r2SCAN+D3(BJ) gives a neutral nitrogen interstitial defect in rhombohedral Nb3Ta2TiC3 (space group R3, no. 146) (36 atoms/cell) a N(E) within ~0.4 eV of E_F of 0.392 states/eV per atom.